crystal & space group & theory & result \\
\hline
La2 Se4 Sr1 & Fd$\bar{3}$m, #227 & DFT-r2SCAN & enthalpy of formation -2.26 eV per atom \\
β-RbSiH$_{3}$ & - & r2SCAN+SOC & conduction-band effective mass 0.70 m_e \\